compound	space group	system	theory	VBM depth below vacuum [eV]
tetragonal Fe₂Cu₂Sr₃O₅Se₂	I4/mmm, tetragonal	(001) surface plane, top layer a half layer of Cu, then Se, from the bulk band edges	HSE06 hybrid DFT	5.41
monoclinic ZnCu₂SiSe₂S₂	C2, monoclinic	(110) surface plane, top layer a half layer of Zn, then Se, from the bulk band edges	HSE06 hybrid DFT	5.57